- monoclinic HfO2(010) sandwiched between Mo(110) electrodes with 5.6 additional O atoms/nm², O atom (bonded to 1 Hf at 1.97 Å and 2 Mo at 2.03 to 2.09 Å; 3.4 Å from the defect's centre; 1.3 Å outside the electrode's outer plane) at Y on Hf's site (3.0 Å into the monoclinic HfO2(010) from the electrode's outer plane) in a stack: r²SCAN ΔSCF (remark: atoms' shifts narrowly missed their lab check; one small model of the interface; atoms move off their sites; the oxide's binding energies are probably too high) Fermi-level-referenced O 1s binding energy (calibrated with one measured line) 530.86 eV
- m-O2Zr, Cl-Ga pair (ClO–GaZr), charge state +1, total spin 1/2, O site with CN = 3 (avg. O–Zr 2.09 Å), point group ≈ C1: PBEsol on HSE06 geometries (remark: this charge is never the stable one) total net spin on chlorine atoms 0.02 electrons, total net spin on gallium atoms 0.00 electrons, total net spin on oxygen atoms 1.00 electrons, total net spin on zirconium atoms -0.02 electrons